DFT results

Compound & Space group & Functional & Calculated band gap in the presence of spin-orbit coupling [eV] \\
\hline
Na3PaU2S6 & C2/m, #12 & DFT (r2SCAN) & 0.00 \\